Computed values

We ran GGA-PBEsol on a neutral O self-interstitial (Oᵢ) in Pd₃SbO₈ (R3̄m) (relative to the pure elements, supercell of 24 atoms) and found that its formation energy is 1.21 eV.